Simulation summary

Crystal; Symmetry; System; Method; ¹³C isotropic hyperfine parameter a_iso [MHz]; Anisotropic ¹³C HFC A_aniso (A∥ = A_iso + 2A_aniso) [MHz]; Voronoi spin population of the atom [electrons]; s contribution to the site's PAW-sphere spin magnetisation [electrons]; l = 1 component of the spin population in the atom's PAW sphere [electrons]
4H-SiC; P63mc; interstitial N next to interstitial O, 4H polytype, charge +2, spin 1/2, about Cs symmetry, nucleus: C with 4 Si at 1.77 to 1.91 Å, 2.78 Å from the atom with the most spin, mean of 2 alike; hybrid DFT (HSE06); 16.8; 2.94; 0.026; 0.003; 0.015